Computed values

WPtCu in P4/nmm by r²SCAN => states at the Fermi level per eV per atom of its element (W 5d) 0.51, states at the Fermi level per eV per atom of its element (Pt 5d) 0.26, states at the Fermi level per eV per atom of its element (Cu 3d) 0.16
Ca2AgScSe4 in P2/m by r²SCAN => mean electron mass 0.62 m_e
monoclinic OsPS in P21/c by r²SCAN => distance to the next valence band 0.00 eV
Ba4Fe2PtO10 in Cmce by r2SCAN+U => hole mass (along c) 2.1 m_e, hole mass (along a) 3.5 m_e, hole mass (along b) 8.2 m_e